Simulation summary

| compound | space group | case | method | remark | result |
|---|---|---|---|---|---|
| Rh5Fe4Mg | P4/mmm | (110) slab, film thickness 4.2 Å | PBEsol | - | average distance from each atom to its closest neighbor 2.485 Å; film thickness t from the outermost nuclear positions 2.441 Å; shortest interatomic distance d_min 2.424 Å |
| Cu2InO4 | I41/a | neutral Cu vacancy, 28-atom cell | HSE06 | - | net magnetic moment of the simulation cell (spin only) 1 μ_B; maximum atom-resolved spin moment 0.678 μ_B |
| La2CrAl3 | P63/mmc | (10-10) surface, 14.8 Å film | HSE06 | doubtful: it includes the strain energy of another functional's geometry | γ_surf 1.05 J/m2 |
| Sc5S2 | C2/c | (110) slab, film thickness 11.0 Å | r2SCAN | - | γ_surf 1.37 J/m2 |